1. Cu2LaO2Te2Y (P4mm, #99), neutral V_Te, 1a position, fractional coordinates 0, 0, 0.44, tellurium-rich environment: DFT-r2SCAN formation energy 2.06 eV
2. GaAlO3 (R32), Ga vacancy: DFT-HSE06 (remark: further charges may be stable) zero phonon line (electron capture at charge -2) 3.95 eV, relaxation energy (electron capture at charge -2) 1.43 eV, mean phonon energy (electron capture at charge -2) 73 meV, lower bound on the Huang Rhys factor (electron capture at charge -2) 19.7, classical barrier to nonradiative capture (electron capture at charge -2) 1.11 eV, emission peak if radiative (electron capture at charge -2) 2.52 eV
3. YB3O6 (Ibam), Zr on Y's site: r2SCAN with HSE06 band edges transition level above valence band (+1/0) 4.44 eV, transition level below conduction band (+1/0) 2.49 eV
4. ordered Hf0.75Zr0.25O2 (P-1, #2), Zr_i, at the chemical potential limit most favorable to the defect: r2SCAN with HSE06 band edges (remark: further charges may be stable) formation energy with Fermi level at valence band top (charge -2) 15.21 eV
5. rock-salt magnesium oxide, Na_Mg: DFT-HSE06 net spin moment (charge 0) 1 μB, net spin moment (charge -1) 0 μB
6. Ba3O2S (P-3m1, #164), (10-11) slab, terminated by half a plane of S over Ba, from the bulk band edges: DFT-HSE06 electron affinity 1.78 eV
7. FeTi (Pm-3m, #221), (110) slab, terminated by FeTi over FeTi: DFT-r2SCAN surface energy 2.95 J/m2
8. GeSi15 (P-1), (131) surface, ending in GeSi15 over GeSi15: DFT-r2SCAN tensile surface stress averaged over directions 0.2 N/m